| crystal | space group | system | method | result |
|---|---|---|---|---|
| IrSi2 | Fm-3m | (111) slab, sites: 1 | RPA, on RPBE's structures | RPA adsorption energy of H -0.34 eV |
| dinickel boride | I4/mcm | (101) slab, sites: 1 | RPA, on RPBE's structures | RPA adsorption energy of H -0.29 eV |
| TiMo3N3 | Pm-3m | (100) slab, sites: 1 | RPA, on RPBE's structures | RPA adsorption energy of H -0.49 eV; RPA adsorption energy of N -1.13 eV; ΔΔE_ads(H − N) at the RPA level 0.64 eV |
| RhCuGa2 | P4_222 | (001) slab | RPA, on RPBE's structures | RPA adsorption energy of H 0.01 eV |
| D024 ZrPd3 | - | (0001) slab, sites: 2 | RPA, on RPBE's structures | RPA adsorption energy of H -0.58 eV; RPA adsorption energy of CO -0.74 eV; adsorption energy difference (H minus CO) in the random phase approximation 0.16 eV |
| Mo4PdAuN2 | P2/m | (001) slab, sites: 1 | RPA, on RPBE's structures | RPA adsorption energy of H -0.11 eV |
| Mg2Pd2Al | I4/mmm | (001) surface, sites: 2 | RPA, on RPBE's structures | RPA adsorption energy of H -0.05 eV; RPA adsorption energy of CO -0.28 eV; adsorption energy difference (H minus CO) in the random phase approximation 0.22 eV |
| alpha-Fe2O3 | R-3c | (01-12) surface, sites: 1 | RPA, on RPBE's structures | RPA adsorption energy of H -0.69 eV |
| RuCu | R-3m | (0001) slab, sites: 2 | RPA, on RPBE's structures | RPA adsorption energy of H -0.29 eV; RPA adsorption energy of CO -0.73 eV; adsorption energy difference (H minus CO) in the random phase approximation 0.44 eV |
| YPtAs | P-6m2 | (10-11) slab, sites: 1 | RPA, on RPBE's structures | RPA adsorption energy of H -0.64 eV |
| NiIrGe2 | Pmn2_1 | (101) slab, sites: 1 | RPA, on RPBE's structures | RPA adsorption energy of H -0.31 eV |
| PtCuZn2 | I4/mmm | (112) slab, sites: 1 | the study of adsorption in the RPA (on RPBE's orbitals and r2SCAN+rVV10's structures) | RPA adsorption energy of H -0.21 eV |
| RhZnSb | F-43m | (111) surface, sites: 1 | RPA, on RPBE's structures | RPA adsorption energy of H -0.07 eV |
| HfTi3N4 | Cmmm | (201) slab, sites: 1 | RPA, on RPBE's structures | RPA adsorption energy of H -0.24 eV; RPA adsorption energy of S -1.06 eV; ΔΔE_ads(H − S) at the RPA level 0.82 eV |
| CsCl-type RuSi | Pm-3m | (110) surface, sites: 2 | RPA, on RPBE's structures | RPA adsorption energy of H -0.12 eV; RPA adsorption energy of CO -1.19 eV; adsorption energy difference (H minus CO) in the random phase approximation 1.07 eV |
| Mo4PdAu | P2/m | (001) slab, sites: 1 | RPA, on RPBE's structures | RPA adsorption energy of H -0.02 eV; RPA adsorption energy of CO -0.68 eV; adsorption energy difference (H minus CO) in the random phase approximation 0.66 eV |
| NiGaSi | F-43m | (111) surface, sites: 2 | RPA, on RPBE's structures | RPA adsorption energy of H -0.50 eV; adsorption energy difference (H minus CO) in the random phase approximation 0.25 eV |
| MgPdSi | Pnma | (010) slab, sites: 2 | RPA, on RPBE's structures | RPA adsorption energy of H -0.24 eV; RPA adsorption energy of CO -0.66 eV; adsorption energy difference (H minus CO) in the random phase approximation 0.42 eV |
| Ti2RuPd2 | I4/mmm | (001) slab, sites: 1 | RPA, on RPBE's structures | RPA adsorption energy of H -0.28 eV; RPA adsorption energy of OH -0.41 eV; adsorption energy difference (H minus OH) in the random phase approximation 0.13 eV |
| Li2Pd2Be | R-3m | (0001) surface | RPA, on RPBE's structures | RPA adsorption energy of H -0.35 eV; RPA adsorption energy of CO -0.64 eV; adsorption energy difference (H minus CO) in the random phase approximation 0.29 eV |
| Pt8Te | P-3m1 | (0001) slab, sites: 1 | RPA, on RPBE's structures | RPA adsorption energy of H -0.33 eV; RPA adsorption energy of OOH 4.22 eV; adsorption energy difference (H minus OOH) in the random phase approximation -4.55 eV |
| TmPtAs | P-6m2 | (10-11) surface, sites: 1 | RPA, on RPBE's structures | RPA adsorption energy of H -0.52 eV |
| TiRu4Al5 | Cmmm | (100) slab, sites: 1 | RPA, on RPBE's structures | RPA adsorption energy of H -0.05 eV; RPA adsorption energy of CO -0.31 eV; adsorption energy difference (H minus CO) in the random phase approximation 0.26 eV |
| Pr2IrAg | P2_1/m | (001) slab, sites: 1 | RPA, on RPBE's structures | RPA adsorption energy of H -0.28 eV |
| Ru2PdPt | P2/m | (001) slab, sites: 2 | RPA, on RPBE's structures | RPA adsorption energy of H -0.23 eV; RPA adsorption energy of CO -1.00 eV; adsorption energy difference (H minus CO) in the random phase approximation 0.77 eV |
| NiBe | Cmcm | (010) surface, sites: 2 | RPA, on RPBE's structures | RPA adsorption energy of H -0.56 eV; RPA adsorption energy of CO -0.82 eV; adsorption energy difference (H minus CO) in the random phase approximation 0.25 eV |
| HfGeSi | Cmcm | (010) surface, sites: 1 | RPA, on RPBE's structures | RPA adsorption energy of H 0.04 eV |
| Mn3Pt4Al | I4/mmm | (001) slab, sites: 1 | RPA, on RPBE's structures | RPA adsorption energy of H -0.43 eV |
| orthorhombic platinum monogermanide | - | (011) slab, sites: 1 | RPA, on RPBE's structures | RPA adsorption energy of H -0.22 eV |
| PtZn3 | Pm-3m | (111) slab, sites: 1 | RPA, on RPBE's structures | RPA adsorption energy of H -0.18 eV |
| Ru3Al2Ge2 | I4/mmm | (001) slab, sites: 2 | RPA, on RPBE's structures | RPA adsorption energy of H -0.30 eV |
| Ru3Pt | P-3m1 | (0001) slab, sites: 1 | RPA, on RPBE's structures | RPA adsorption energy of H -0.22 eV |